DFT results

We ran PBEsol on r2SCAN geometries on the model's 36 Ti atoms bonded to six N in the electrode in a stack of monoclinic HfO2(010) between TiN(001) electrodes (remark: atoms' shifts narrowly missed their lab check; one small model of the interface; the stack has a lower, rebuilt form) and found that its mean initial-state Ti 2p binding energy shift relative to the electrode-interior average is -0.10 eV, its minimum initial-state Ti 2p binding energy minus the mean value inside the electrode is -0.26 eV and its upper end of the range of initial-state Ti 2p XPS shifts relative to the mean line within the electrode is 0.03 eV.